compound & symmetry & system & expt. & theory & remark & result \\
\hline
ordered W₀.₅Mo₀.₅ & Ama2 & - & - & DFT (r2SCAN) & - & a-axis length 5.061 Å; lattice parameter b 7.127 Å; cell parameter along the c axis 7.129 Å; density 14.45 g cm⁻³; average nearest-neighbor distance 2.596 Å; mean interatomic distance between molybdenum and its 12 nearest neighbouring atoms 2.864 Å \\
HfSSe & P3m1 & sheet, 3 layers & - & DFT (LDA) & doubtful & electron affinity χ 5.63 eV \\
ordered GaAs₀.₅Sb₀.₅ & P3m1 & (11-20) slab, 6.3 Å slab & - & DFT-PBE & - & electron affinity χ 4.47 eV \\
ordered Rb₀.₅K₀.₅H & R-3m & sodium dopant on a potassium site (NaK), 1/7 substitution & - & DFT-PBE & - & substitution energy E_sub 0.33 eV \\
Ge₂SnN₄ & I-42d & - & - & RPBE & - & electron effective mass m* 0.14 m_e \\
ordered Zr₀.₇₅Ti₀.₂₅N & P4/mmm & chlorine dopant on a nitrogen site (ClN) (next to 1 Ti and 5 Zr), 1/16 substitution & - & DFT (r2SCAN) & - & substitution energy E_sub 4.54 eV \\
lead(II) sulfite & Pnma & (001) slab, 13.5 Å slab & - & DFT-PBEsol & - & electron affinity χ 2.60 eV \\
C54 titanium disilicide & - & (001) slab, 8.6 Å slab & - & DFT-PBEsol & doubtful: it includes the strain energy of another functional's geometry & surface formation energy 2.16 J m⁻² \\
NiCu₂ & C2/m & (100) slab, 15.2 Å slab & - & SevenNet-l3i5 (machine-learned potential) & - & surface formation energy 2.00 J m⁻² \\
LaY₇O₈H₈ & P4mm & - & - & DFT (LDA) & - & electron effective mass m* 0.57 m_e \\
ZrO2 & P42/nmc & (100) surface, 3.6 Å film & ZrO2 (phase not stated): electron affinity 2.4 eV & DFT-PBE & - & electron affinity χ 2.49 eV \\
germanium & P6₃/mmc & - & - & WC & - & average DOS within approximately ±0.2 eV of the Fermi level 0.434 states/eV per atom; avg. Fermi velocity v_F 12.64 10⁵ m/s \\
TaMoS₄ & - & phosphorus dopant on a sulfur site (PS) (next to 1 Mo and 2 Ta) in a sheet, 12.5% P doping & - & LDA (VWN) & - & average DOS within approximately ±0.4 eV of the Fermi level 0.573 states/eV per atom \\
alpha-iron & - & - & saturation moment per atom 2.221 μB & DFT-PBE & - & net spin moment 2.10 μB per atom \\
In4Se2TeS & - & sheet & - & hybrid DFT (HSE06) & doubtful: it includes the strain energy of another functional's geometry & mixing energy relative to isostructural In₂SeS and In₂SeTe sheets -3.394 meV per atom \\
ordered Al₀.₅Ga₀.₅P & Pmmn & - & - & PET-OMAD-S (machine-learned potential) & - & volume per atom 16.2 Å3/atom \\